DFT results

formula	space group	system	theory	remark	result
α-alumina	-	aluminum-site rhodium (RhAl), net magnetization 2 μB (q = -2), 1 μB (q = -3)	DD-r2SCAN	one charge is never the lowest (negative U); a lower electronic state was found; one vibration describes it poorly; such values missed their lab check	Huang Rhys factor (charge -2, from the geometry of charge -3) 77; effective phonon energy (charge -2, along the -2/-3 configuration coordinate) 35 meV; Huang Rhys factor (charge -3, from the geometry of charge -2) 41; effective phonon energy (charge -3, along the -2/-3 configuration coordinate) 47 meV; emission width at 0 K (hole capture at charge -3) 0.60 eV
monoclinic HfO<sub>2</sub>(001) slab supported on non-crystalline SiO<sub>2</sub>	-	O atom (bonded to 3 Si at 1.82 to 1.83 Å; 5.0 Å from the defect's centre; 3.3 Å into the amorphous SiO2 from the interface) at an O vacancy (charge +2; 0.5 Å into the monoclinic HfO2 from the interface) in a stack	HSE06 ΔSCF	atoms' shifts narrowly missed their lab check; one small model of the interface; atoms move off their sites; not converged with the cell's size	core-level O 1s binding-energy shift (relative to the same atom without the defect) 2.60 eV
ruthenium silicide Ru<sub>2</sub>Si	Pnma, #62	Ru–vacancy pair on the Si sublattice	PBEsol + transition-state theory with r2SCAN vibrations	the same calculation in r2SCAN missed its lab check on diffusion in compounds; its lowest form is Ru vacancy plus 2 × Ru on Si's site; a lower path may exist	log10 of the defect's own diffusion coefficient in cm²/s at 300 °C (along b) -33.4
cyclo[CH2CH2CH2CH2CH2] adsorbed on Al-terminated γ-TiAl(110)	-	-	detailed balance with unit sticking on optB88-vdW//rev-vdW-DF2	the same calculation in rev-vdW-DF2 missed its lab check on binding energies	log10 of the desorption rate constant in s⁻¹ (200 °C) 11.2; log10 of the desorption rate constant in s⁻¹ (300 °C) 11.9; log10 of the desorption rate constant in s⁻¹ (400 °C) 12.3